Computed values

When the reaction LaCp3 → La(C5H5)2* + C5H5* (LaCp3 = tris(cyclopentadienyl)lanthanum) on amorphous HfO2 with 6.7 OH per nm² (1.19 nm² cell, gas at 10 Pa) is calculated with transition-state theory on optB88-vdW//r²SCAN+rVV10 (remark: r2SCAN+rVV10 missed its lab check on sticking probabilities; one patch of a glass that a learned potential made; the product can fall back, so it assumes a further step that takes 1 s; with estimated vibrations), the log10 of the net rate per site in s⁻¹, ignoring competing reactions (150 °C) is -2.2, the log10 of the net rate per site in s⁻¹, ignoring competing reactions (250 °C) is -2.0, the log10 of the net rate per site in s⁻¹, ignoring competing reactions (350 °C) is -3.6 and the log10 of the net rate per site in s⁻¹, ignoring competing reactions (450 °C) is -5.2.